Calculated properties

MgPd9Cu2 (P4/mmm), neutral vacancy on the Pd sublattice (V_Pd) (site 4 of 4), 48 atoms per supercell by DFT-r2SCAN => mean radial displacement of the defect's first coordination shell (positive outward) -0.048 Å, max. displacement of host atoms 0.102 Å
In5Al3As8 (Pm), neutral Al vacancy (site 3 of 3), 32-atom cell by DFT-PBEsol => mean radial displacement of the defect's first coordination shell (positive outward) -0.228 Å, max. displacement of host atoms 0.381 Å